DFT results

Cd2BiSbAs2O10 (#1)
functional: HSE06
median optical transition energy: 8.807 eV

SnSiC4N8 (#215)
functional: r²SCAN
median optical transition energy: 6.992 eV

rock-salt PbS
functional: r²SCAN
median optical transition energy: 3.354 eV

zinc-blende ScN
functional: PBEsol
median optical transition energy: 5.546 eV

SiSbTe2S (#1)
functional: rev-vdW-DF2
median optical transition energy: 2.537 eV
excess enthalpy over a mechanical mixture of R-3 SiSbTe3 and R-3 SiSbS3: 15.58 meV/atom
hole effective mass (harmonic mean over directions): 0.572 m_0

CsHg2TlSe4 (#23)
functional: LAK
median optical transition energy: 4.312 eV

BeZn2Hg2Te5 (#6)
functional: HSE06
median optical transition energy: 4.725 eV

Cu3AgHg2Si2Se4Te4 (#5)
functional: PBEsol
median optical transition energy: 2.567 eV
excess enthalpy over a mechanical mixture of Aem2 Cu2HgSiSe2Te2 and Aem2 Ag2HgSiSe2Te2: 9.782 meV/atom

ordered Sn0.5Si0.5C3 (#82)
functional: HSE12
median optical transition energy: 8.129 eV

SnGe2C4Si (I-4)
functional: PBEsol
median optical transition energy: 6.091 eV
excess enthalpy over a mechanical mixture of I-4 SnGe6Si and I-4 SnC6Si: -146.1 meV/atom

BaLaCuS3 (#63)
functional: PBEsol
median optical transition energy: 5.295 eV
hole effective mass (harmonic mean over directions): 0.689 m_0

CuAg3Zn2Zr2Se8 (C2)
functional: HSE06
median optical transition energy: 4.670 eV

ScBiO3 (#2)
functional: PBEsol
median optical transition energy: 6.007 eV

Na2ZrTeO6 (#148)
functional: MGGAC
median optical transition energy: 10.21 eV

B4C2SeS (#82)
functional: rMGGAC
median optical transition energy: 7.933 eV

K2H2SSe (#2)
functional: HSE06
median optical transition energy: 8.924 eV

ZnCd3Se4 (Amm2)
functional: PBEsol
median optical transition energy: 4.505 eV
excess enthalpy over a mechanical mixture of P42/mnm ZnSe and P42/mnm CdSe: 11.55 meV/atom

Cu2ZnZrSe4 (I-42m)
functional: r²SCAN
median optical transition energy: 3.709 eV

NbO2I (#62)
functional: rev-vdW-DF2
median optical transition energy: 4.305 eV

Se8TeO3 (#5)
functional: rev-vdW-DF2
median optical transition energy: 2.805 eV

Tl3WO3F3 (R3)
functional: r²SCAN
median optical transition energy: 6.904 eV

Ca2MgV2O8 (R-3m)
functional: HLE17
median optical transition energy: 6.878 eV

Zr2Mo3WO16 (#1)
functional: HSE06
median optical transition energy: 8.393 eV

Ge4SeTe2S (Cm)
functional: evGW@r2SCAN
remark: doubtful
median optical transition energy: 1.522 eV